{"formula": "Ga2TeSe2", "sg": "Cc, monoclinic", "xc": "r2SCAN+rVV10 shifted to the HSE06 gap", "refractive index at 589 nm (along a)": 3.04, "refractive index at 589 nm (perpendicular to the ab plane)": 3.17, "refractive index at 589 nm (along b)": 3.20}
{"formula": "W2BiErO9", "sg": "Pnma, orthorhombic", "xc": "r2SCAN shifted to the HSE06 gap", "refractive index at 589 nm (along a)": 2.18, "refractive index at 589 nm (along b)": 2.29, "refractive index at 589 nm (along c)": 2.22}
{"formula": "Al2Cs3P3", "sg": "P21/m, monoclinic", "xc": "r2SCAN+rVV10 shifted to the HSE06 gap", "refractive index at 589 nm (nearly perpendicular to the bc plane)": 2.66, "refractive index at 589 nm (at 4° from c)": 2.81, "refractive index at 589 nm (along b)": 2.83}
{"formula": "Cr2Y2O7", "sg": "C2/m, monoclinic", "xc": "r2SCAN+U shifted to the HSE06 gap", "refractive index at 589 nm (at 31° from c)": 2.01, "refractive index at 589 nm (at 27° from b)": 2.02, "refractive index at 589 nm (at 4° from a)": 2.11}